Computed values

formula & symmetry & case & measured & method & remark & result \\
\hline
K2SnBr6 & I4/m & - & - & r2SCAN meta-GGA & - & median photon energy hν for optical transitions 8.103 eV \\
Al4 As4 P1 Sb1 & Imm2, #44 & under an applied pressure of 6 GPa & - & GFN1-xTB (tight binding) & - & cell volume per atom 21.3 Å^3/atom \\
Sc4WMn5 & P4/mmm & - & - & rev-vdW-DF2 & doubtful: it includes the strain energy of another functional's geometry & ΔE$_f$ 0.05 eV atom⁻¹ \\
BaLaFeAsO6 & Cm & - & - & r2SCAN meta-GGA & - & net magnetization 0.40 μB per atom \\
Ag2 Cs2 Mg1 Mn1 S4 & C222, #21 & - & - & r2SCAN meta-GGA & - & threshold energy for strong absorption (10 per micrometer) 3.335 eV; reflectivity R(λ = 589 nm) 16.20 %; refractive index at a wavelength of 589 nm 2.347; extinction coefficient at 589 nm 0.000; refractive index at a wavelength of 193 nm 1.783; extinction coefficient at 193 nm 1.344 \\
Ag1 Cu6 Pt1 & P4/mmm, #123 & - & - & r2SCAN meta-GGA & - & cell volume per atom 12.7 Å^3/atom \\
rutile VO2 & P42/mnm & +3% uniaxial strain along [110], other dimensions held & - & DFT (PBEsol) & - & DOS near E$_F$ (about ±0.2 eV) 0.532 states/eV per atom; spin polarisation near the Fermi level 84.08 %; largest local spin magnetic moment μ$_{spin}$ 1.057 Bohr magnetons; E$_{strained}$ − E$_{unstrained}$ 12.67 meV/atom; σ (uniaxial, tension positive) 13.82 GPa \\
anatase TiO$_2$ & I4$_1$/amd, #141 & (001) plane strained biaxially by -1% & unstrained TiO2 (anatase, I41/amd): electronic permittivity 6.25 (at 600 nm), refractive index 2.55 (visible), size of the birefringence 0.073 (at 589 nm, uniaxial negative) & DFT (PBEsol) & - & lowest optical-branch frequency at the BZ center (negative for an imaginary mode) 155.5 cm⁻¹; ⟨ε$_∞$⟩ 6.672; orientationally averaged refractive index in the long-wavelength limit 2.583; double refraction (n$_e$ − n$_o$) -0.121 \\
La2CrIr3P4 & P-4m2 & - & - & MACE-MPA-0 (machine-learned potential) & - & cell volume per atom 17.3 Å^3/atom \\
Ga7P2Bi2Sb3 & R3m & at 6 GPa & - & DFT (PBEsol) & - & cell volume per atom 24.5 Å^3/atom \\
Mo1 Rh1 & P4/mmm, #123 & (001) plane strained biaxially by -1.6% & - & PET-OMat-S (machine-learned potential) & - & E$_{strained}$ − E$_{unstrained}$ 11.15 meV/atom; average in-plane stress (tensile positive) -7.688 GPa \\
Ag2 Ga3 Sn1 & C2/m, #12 & - & - & r2SCAN meta-GGA & - & ⟨d$_{NN}$⟩ (Ga site, 12-fold coordination) 3.007 Å \\
Ca1 Ir1 O3 & P6$_3$22, #182 & under an applied pressure of 6 GPa & - & r2SCAN+SOC & - & DOS near E$_F$ (about ±0.2 eV) 0.339 states/eV per atom \\
Ba1 Ca1 Mn1 O4 & I4mm, #107 & - & - & MACE-MPA-0 (machine-learned potential) & - & cell volume per atom 14.1 Å^3/atom \\
Fe1 Hf4 Zn3 & P4/mmm, #123 & spins antiparallel between neighbouring (001) planes & - & HSE06 hybrid DFT & - & DOS near E$_F$ (about ±0.4 eV) 0.337 states/eV per atom; largest local spin magnetic moment μ$_{spin}$ 1.889 Bohr magnetons \\
Sn2Cd3S3Se2 & Imm2 & - & - & TM & - & calculated direct band gap 0.855 eV \\